Calculated properties

Crystal & Symmetry & System & Theory & Phonon thermal conductivity in the a direction inside one 100 nm grain [W m-1 K-1] & Intragrain lattice thermal conductivity along b for a grain size of 100 nm [W m-1 K-1] & Lattice thermal conductivity along the c axis within a single 100 nm grain [W m-1 K-1] \\
\hline
Fe(SeO$_3$)F & P2$_1$/c, #14 & at 300 K & r2SCAN+U & 3.0 & 2.5 & 3.8 \\